Simulation summary

Q: What does r2SCAN meta-GGA give for orthorhombic Er5Si4?
A: The orbital-resolved DOS at E_F for Er 5d (eV⁻¹ per Er atom) is 0.96 and the orbital-resolved DOS at E_F for Si 3p (eV⁻¹ per Si atom) is 0.20.

Task: estimate the r2SCAN meta-GGA result for Al4IrSi2Y [P4/mmm].
Answer: volume-normalised absorption cross-section of a small spherical particle in water over 400–700 nm 14 μm²/μm³ and volume-normalised absorption cross-section of a small spherical particle in water over 700–1350 nm 4.8 μm²/μm³